Simulation summary

crystal, space group, case, theory, ionization potential [eV]
LaH2I, R-3m, "2D sheet, 2-layer slab", HSE06+D3, 6.49